Calculated properties

formula	space group	theory	result
MnIr3Al2	P-3m1	DFT-r2SCAN	cell volume per atom 14 Å3/atom
PdGeI6	R3	DFT-HSE06	computed minimum direct band gap 0.83 eV
tetragonal Eu2Rh11H6	P4/mmm, no. 123	DFT-r2SCAN	ρ 10.12 g/cm3; E_compound − E_competing phases 119 meV atom⁻¹; E_coh 4.33 eV per atom; total density of states (TDOS) at EF 1.02 per eV per atom
monoclinic Y2CoGe2	C2/m, no. 12	DFT-r2SCAN	total magnetic moment per atom 0.1 μB/atom
orthorhombic CoAsO4	Cmcm, no. 63	r2SCAN+U	ρ 4.79 g/cm3; E_compound − E_competing phases 46 meV atom⁻¹
LaOsSn	C2/m	DFT-r2SCAN	E_f -0.4 eV per atom
Li4Ni3W2O11	P1	a learned potential, on a structure that the potential relaxed and DFT didn't	mean atomic volume of the structure optimised with a machine-learned potential and not with DFT 9.65 Å3/atom; formation energy from a machine-learning potential on its own relaxed structure without DFT relaxation -2.007 eV per atom; ΔE_MLIP vs. competing phases (MLIP-relaxed, not DFT-relaxed) 52 meV atom⁻¹
Bi2CoO2F4	I4/mmm	r2SCAN+U+rVV10	ρ 8.27 g/cm3; E_compound − E_competing phases 31 meV atom⁻¹